wurtzite-type ZnO with cadmium substituted on 8.33% of the cation sites ((0001) layer biaxially strained by +2%, one Zn₄₄Cd₄O₄₈ quasirandom cell, no configurational averaging) was studied in r2SCAN+rVV10, where its density ρ equals 5.801 g/cc, its effective polar-mode frequency perpendicular to the c-axis equals 386 cm⁻¹ and its effective frequency of polar phonons polarized along c equals 349 cm⁻¹.
The ligand transfer F* + CCl4 → Cl* + CFCl3, which hands Cl to a top Zr atom (originally bonded to 6 F) on β-ZrF4(-111) (1.80 nm² cell) was studied in HSE06-D3(BJ)//r2SCAN+rVV10 (remark: r2SCAN+rVV10 missed its lab check on barriers; a lower path may exist; the saddle may be that of another motion), where its activation barrier relative to the adsorbed state equals 1.45 eV, its transition-state energy vs. reactants at infinite separation equals 0.91 eV, its E_a,rev (from the adsorbed products) equals 1.39 eV and its effective activation energy E_a,eff (largest uphill climb from any state to a later one, desorption included) equals 1.45 eV.
Within DFT-HSE06, F on O's site in amorphous In-Ga-Zn oxide (In:Ga:Zn = 1:3:2) (at an O site originally bonded to Ga at 1.86 Å, Ga at 1.87 Å, Ga at 2.19 Å, In at 2.30 Å) (remark: a learned potential made the glass; not checked against measurements; one site in one model) is found to have a Fermi level, counted upwards from the conduction band minimum, at which the ion takes two electrons and parts into a neutral O vacancy and a distant ion (charge +1) of 0.11 eV.
Within PBEsol on HSE06 geometries, a substitutional Pt impurity at the Ga site in gallium monoarsenide (GaAs) (charge 0, spin 3/2, about Td symmetry, nucleus: As with 4 Ga at 2.45 to 2.46 Å, 10.12 Å from the atom with the most spin, mean of 12 alike) (remark: the ground state is unsure; the isotropic part lacks core polarization; in a test radical the isotropic part was over 25% off the all-electron value) is found to have an isotropic part of the ⁷⁵As hyperfine interaction of 5.05 MHz and a ⁷⁵As anisotropic hyperfine constant b (A∥ = a + 2b) of 0.88 MHz.
The band of the symmetric C-O stretch of O bonded to C and Hf (mixed with the C-C stretch of C bonded to C and two O; one mode per cell) at the reacting site after the step OH* + CF3COOH → O2CCF3* + H2O on hydroxylated monoclinic HfO2(-111), with 2.3 terminal OH and 2.3 bridging OH per nm² (1.3 nm² cell) was studied in DFT-PBEsol (remark: the product may have lower forms), where its average length of the bonds undergoing the stretching vibration equals 1.264 Å.
gaseous ScCp2Br (name: bromobis(cyclopentadienyl)scandium) was studied in PBE0-D3(BJ)//ωB97X-D3(BJ) (remark: not checked against measurements), where its first vertical ionization energy equals 7.94 eV, its first adiabatic ionization energy equals 7.84 eV, its vertical EA equals 0.54 eV, its adiabatic electron affinity EA_ad equals 0.77 eV and its vertical detachment energy (VDE) of the anion equals 0.81 eV.
an extra rhodium atom in organosilicate glass (SiCOH) with one methyl group per three Si (q = +2, E_F = E_g/2 above the VBM, average of the lowest-energy sites of all cells) was studied in PBEsol on r2SCAN geometries (remark: not checked against measurements; the glass is a bond-switching model), where its incorporation energy with respect to bulk Rh equals 6.86 eV and its dissolution energy with respect to a free Rh atom equals 0.19 eV.
a Zn vacancy near the interface of amorphous Al2O3 on ZnO(11-20) (2.3 angstroms inside the ZnO from interface 1) was studied in HISS (remark: one site in one model; the defect moves or rebonds away from this site; the same calculation in HSE06 missed its lab check), where its +2/+1 CTL relative to the ZnO VBM equals 0.97 eV.
Within ωB97X-D3(BJ), an intermediate of the gas-phase ligand exchange Pt(MeCp)(CH3)3 + Al(C2H5)3 → Pt(C2H5)(MeCp)(CH3)2 + Al(C2H5)2(CH3) (singlet state, after bond formation but before bond cleavage) is found to have a Pt–C distance (bond broken in the reaction) of 2.27 Å, a Pt-C MBO (bond broken on reaction) of 0.48, an Al–C distance (bond broken in the reaction) of 2.19 Å, an Al-C MBO (bond broken on reaction) of 0.48, a r(Pt–C) for the bond made in the reaction of 2.22 Å and a Pt-C Mayer bond order (bond formed by the reaction) of 0.49.
Within LAK on r2SCAN geometries, an In atom (bonded to 5 O; to 6 O without the defect; 3.84 Å from the defect) at an O vacancy with one H 2.1 Å away (charge -1; as H on metal; the missing O was bonded to 2 In and 1 Ga; the metals nearest to the vacant site are Ga at 1.5 Å, In at 1.7 Å, In at 2.3 Å, Ga at 3.8 Å and In at 3.9 Å) in amorphous In-Ga-Zn oxide (In:Ga:Zn = 2:1:1) (remark: such values missed their lab check, which had only other elements; a learned potential made the glass; metals trap two of the electrons, and in HSE06 such forms are almost never as stable as charge +1) is found to have a ¹¹⁵In quadrupolar coupling constant C_Q of 268 MHz.
Within DFT-r2SCAN, an O atom (bonded to 2 Ga and 1 Zn; 2.71 Å from the defect) at interstitial H (charge +1; as a hydroxyl; nearest metals Ga at 2.3 Å, Zn at 2.4 Å, Zn at 2.5 Å, Ga at 2.7 Å and Ga at 2.8 Å) in gallium zinc oxide (amorphous, 1 Ga per 1 Zn) (remark: not checked against measurements; a learned potential made the glass; without the cell's charged background, about 0.2 eV higher per unit of positive charge; with the core hole its sign may differ) is found to have an O 1s binding energy shift in the initial-state approximation, relative to the O mean in the pristine film of 0.02 eV and an O 1s BE shift (initial state only, same atom, defective minus pristine) of 0.26 eV.
A Zn atom (neighbours O at 2.00, 2.02 and 2.06 Å; H at 1.61 Å; nearest metal Zn at 3.07 Å; 1.61 Å from the defect) at an O vacancy with one H 2.4 Å away (charge -1; as H on metal; the missing O was bonded to 2 In and 2 Zn; the metals nearest to the vacant site are In at 1.8 Å, Zn at 2.2 Å, In at 2.4 Å, Zn at 2.4 Å and Zn at 3.5 Å) in amorphous In-Zn oxide (In:Zn = 1:2) was studied in HSE06 ΔSCF on r2SCAN geometries (remark: not checked against measurements; a learned potential made the glass; it may ionize in a larger cell; metals trap two of the electrons, and in HSE06 such forms are almost never as stable as charge +1; without the cell's charged background, about 0.2 eV higher per unit of positive charge), where its XPS chemical shift ΔE_b of the Zn 2p level relative to its mean in the defect-free film equals 0.09 eV.
An O atom (neighbours Ga at 1.85 Å (which has 4 O), Zn at 1.92 Å (5 O), In at 2.04 Å (5 O); 3.28 Å from the defect) at an O vacancy (charge 0; the missing O was bonded to 1 In, 1 Ga and 2 Zn; nearest metals Ga at 1.6 Å, In at 1.6 Å, Zn at 2.7 Å, Zn at 2.9 Å and Ga at 3.1 Å) in amorphous In-Ga-Zn oxide (In:Ga:Zn = 1:1:2) was studied in r2SCAN with half a core hole (remark: such values missed their lab check; a learned potential made the glass), where its O K-edge absorption onset shift relative to the same atom without the defect equals -0.10 eV and its shift of the intensity-weighted mean energy of the O K-edge absorption vs. the same atom with the defect absent equals 0.40 eV.
Pd on Zr's site in monoclinic ZrO2 [P21/c] (charge -3, spin 1/2, about C1 symmetry, nucleus: Zr with 7 O at 1.96 to 2.31 Å, 3.69 Å from the atom with the most spin) was studied in DD-PBE0 on HSE06 geometries, where its net unpaired spin inside the atomic Voronoi polyhedron equals 0.009 electrons.
Within r2SCAN ΔSCF on r2SCAN+rVV10 geometries, a Xe atom (bonded to Si of the surface) of reacted XeF2 (split into Xe (on Si) and 2 × F (on Si)) on bare (0001) face of beta-Si₃N₄ (areal coverage of 0.67 per square nanometer) (remark: not checked against measurements; the surface is metastable, as it has a lower form; other products may be lower; less sure, as electrons probably drifted into a level that the hole pulls down) is found to have a Xe 3d5/2 chemical shift referenced to the xenon atom bonded to 2 F in the free XeF₂ molecule of -3.12 eV and a screening contribution to the Xe 3d5/2 binding energy shift with respect to Xe bound to 2 F atoms in gaseous XeF₂ of -1.24 eV.
an O vacancy with added 2 H near the interface of orthorhombic HfO2(100) on amorphous SiO2 (0.7 Å into the orthorhombic HfO2 from interface 1) was studied in DFT-HSE06 (remark: one site in one model; one charge is only metastable; this method missed its lab check), where its Fermi energy, from the orthorhombic HfO₂ VBM, at which charge states -1 and -2 are equally stable equals 6.29 eV.